Simulation summary

fluorite CoSi2(110) slab carrying one H adatom per surface supercell, surface unit cell of area 120 Å²
functional: r2SCAN
remark: the bare face reconstructs in this cell
mean Co-H bond length at the interface with the substrate, added-atom bonds only: 1.63 Å
mean Si-H bond length at the interface with the substrate, added-atom bonds only: 1.66 Å